DFT results

formula & system & method & remark & energy relative to AbA BaB stacking [meV per unit cell] & interlayer spacing between the facing atomic planes [Å] \\
\hline
bilayer of H-WSeTe (Se-W-Te from the bottom) on H-WSeTe (Te-W-Se from the bottom) in AbA CbC stacking & stacking sequence read from the bottom up, capital letters denote anions & optB86b-vdW & not checked against measurements; sensitive to the choice of valence shells & 14.05 & 3.168 \\